* substitutional Si_Ti at the coincidence-site interface of C54-structure TiSi2(001) with TiN(111) terminated by N, interfacial area of 1.38 nm² per antisite, 7:19 surface-cell matching, rotated 4.2°, strains of -3.1% and -3.6% applied to TiN, a the shortest and c the longest lattice axis: r²SCAN (remark: not checked against measurements; an idealized interface, with no sites tried inside the TiN) energy of the solute at its most stable segregation site minus that on a substitutional site in bulk TiSi2 -1.94 eV